DFT results

When the reaction Mo(MeCp)(CO)2(NO) → Mo(MeCp)(CO)(NO)* + CO (Mo(MeCp)(CO)2(NO) = dicarbonyl(methylcyclopentadienyl)(nitrosyl)molybdenum) at a full inhibitor layer of acetic acid (bound by AcOH + NH2* → C2H3O2* + NH3; 4.3 per nm²), less one molecule per cell, on amorphous Si$_3$N$_4$, surface groups: 4.3 NH$_2$/nm² + 4.3 NH/nm² (cell footprint 1.16 nm², gas pressure set to 10 Pa) is calculated with transition-state theory on ωB97M-V//r²SCAN+rVV10 (remark: not checked against measurements; its edge-sharing tetrahedra may be unusually reactive; one patch of a glass that a learned potential made; the slab has a lower form; with estimated vibrations), the lg(k/s⁻¹) for the reaction starting from the adsorbed state, 250 °C is -4.3.
We ran transition-state theory on optB88-vdW//r²SCAN+rVV10 on the reaction O-H* + HfCp2Me2 → O-Hf(C5H5)Me2* + CpH (HfCp2Me2 = bis(cyclopentadienyl)dimethylhafnium) on amorphous SiO$_2$ surface with an OH density of 4.1 nm⁻² (cell footprint 1.45 nm², gas pressure set to 10 Pa) (remark: r2SCAN+rVV10 missed its lab check on sticking probabilities; one patch of a glass that a learned potential made; the saddle may be that of another motion; the slab has a lower form; with estimated vibrations) and found that its lg(k/s⁻¹) for the reaction starting from the adsorbed state, 250 °C is -2.8.
When the reaction O-H* + MoO2Br2 → O-MoOBr2(OH)* on amorphous HfO$_2$ surface with an OH density of 6.7 nm⁻² (cell footprint 1.19 nm², gas pressure set to 10 Pa) is calculated with transition-state theory on ωB97M-V//r²SCAN+rVV10 (remark: r2SCAN+rVV10 missed its lab check on sticking probabilities; one patch of a glass that a learned potential made), the lg(k/s⁻¹) for the reaction starting from the adsorbed state, 250 °C is 7.5.